CsRbK2CuAs2 (R3m) was studied in r2SCAN meta-GGA, where its net moment equals 0.14 μB per atom. ScInO2 (P63/mmc) was studied in r2SCAN meta-GGA, where its lowest optical phonon at the zone centre (negative if imaginary) equals -85.62 cm⁻¹. HfVF6 (Fm-3m) was studied in PBEsol+SOC, where its largest spin moment on one atom equals 2.629 μB and its largest orbital moment on one atom, in size equals 0.055 μB. Within MACE-MPA-0 (machine-learned potential), CoNi3 (R-3m) ((0001) plane strained biaxially by +2.4%, remaining dimensions unchanged) is found to have a lowest optical phonon at the zone centre (negative if imaginary) of 101.6 cm⁻¹.